the 10-cation-layer free-standing (11-20) slab of hexagonal wurtzite ZnO (P63mc) (29 Å² surface cell, 1 HCl added to each of the top and bottom faces) was studied in r2SCAN on r2SCAN+rVV10 geometries (remark: not checked against measurements; sensitive to the arrangement of H), where its magnitude of the difference between its faces' vacuum levels equals 0.00 eV. Within PBEsol on r2SCAN+rVV10 geometries, a free-standing (001) film of 6 cation layers cut from brookite (Pbca) TiO2 (indexed on a 9.2 × 5.4 × 5.1 Å cell, with 2 HCl taken up on each face per 50 Å² cell) (remark: not checked against measurements; sensitive to the arrangement of H) is found to have a magnitude of the difference between its faces' vacuum levels of 0.00 eV.